DFT results

DFT (PBEsol) run on HfZr3Nb, (010) film, about 14 Å thick (on the ordered crystal's own axes) finished: density of electronic states g(E) within roughly 0.2 eV on either side of the Fermi level = 1.353 states/eV per atom
r2SCAN+D3(BJ)-ATM run on Ca-Mg compound Ca5Mg in P-6m2, (11-20) slab, 5.7 Å thick finished: density of electronic states g(E) within roughly 0.2 eV on either side of the Fermi level = 1.346 states/eV per atom
optB88-vdW run on Ba-Ir-Ni-Zn compound Ba2IrNiZn6 in R-3m, (11-20) slab, 13.2 Å thick finished: density of electronic states g(E) within roughly 0.2 eV on either side of the Fermi level = 0.407 states/eV per atom
hybrid DFT (HSE06) run on Mg-Sc-Hf compound MgScHf in P4/nmm, (100) slab, 7.9 Å thick finished: density of electronic states g(E) within roughly 0.2 eV on either side of the Fermi level = 0.845 states/eV per atom
DFT (r2SCAN) run on RhSb in Pnma, (001) surface, 6.3 Å film finished: density of electronic states g(E) within roughly 0.2 eV on either side of the Fermi level = 0.382 states/eV per atom
r2SCAN+SOC run on AuIn in P63/mmc, (10-10) surface, 14.9 Å film (remark: doubtful) finished: density of electronic states g(E) within roughly 0.2 eV on either side of the Fermi level = 0.386 states/eV per atom
DFT (PBEsol) run on (100)-oriented P1 S2 Sc4 Si1 surface in I-4m2, 13.1 Å thick finished: density of electronic states g(E) within roughly 0.2 eV on either side of the Fermi level = 0.254 states/eV per atom
DFT (r2SCAN) run on (010)-oriented Al2 As1 Sb1 surface in Amm2, 8.1 Å thick finished: density of electronic states g(E) within roughly 0.2 eV on either side of the Fermi level = 0.394 states/eV per atom
r2SCAN+SOC run on (110)-oriented Cl2 I4 Rb2 Tc1 surface in C2/m, 6.1 Å thick finished: density of electronic states g(E) within roughly 0.2 eV on either side of the Fermi level = 1.304 states/eV per atom
r2SCAN+SOC run on Y-Pd-Cu compound Y3PdCu2 in P4/mmm finished: density of electronic states g(E) within roughly 0.2 eV on either side of the Fermi level = 0.691 states/eV per atom
mBEEF run on Zr-Ag compound Zr2Ag3 in P4/nmm, (100) slab, 7.0 Å thick finished: density of electronic states g(E) within roughly 0.2 eV on either side of the Fermi level = 0.913 states/eV per atom
HSE03 run on (10-10)-oriented N1 O2 Zr8 surface in P-3m1, 5.8 Å thick finished: density of electronic states g(E) within roughly 0.2 eV on either side of the Fermi level = 0.899 states/eV per atom
hybrid DFT (HSE06) run on HfMoSi4 (hafnium molybdenum silicide) in P4/mmm finished: density of electronic states g(E) within roughly 0.2 eV on either side of the Fermi level = 0.204 states/eV per atom
DFT (PBEsol) run on Zr5Ga3, (101) film, about 7 Å thick finished: density of electronic states g(E) within roughly 0.2 eV on either side of the Fermi level = 1.279 states/eV per atom
DFT (PBEsol) run on AgCu2 in P3112, (11-20) surface, 8.4 Å film finished: density of electronic states g(E) within roughly 0.2 eV on either side of the Fermi level = 0.288 states/eV per atom
HSEsol run on Nb-V-Mo compound Nb2VMo in F-43m, (110) slab, 4.5 Å thick finished: density of electronic states g(E) within roughly 0.2 eV on either side of the Fermi level = 1.083 states/eV per atom